1. pristine Mo(110), surface Mo atom (bonded to 10 Mo, and to O of the adsorbate; 0.1 Å above the adsorbate-free surface's top heavy atom; one of 2 alike) beside intact adsorbed CoCp(CO)2, coverage 0.89 per nm²: PBEsol ΔSCF on r²SCAN+rVV10 geometries (remark: its lab check passed, but had no case like this) Mo 3d5/2 core-level binding energy relative to E_F (calibrated against one experimental peak) 227.85 eV, Mo 3d5/2 chemical shift referenced to the substrate's own Mo 3d5/2 line -0.05 eV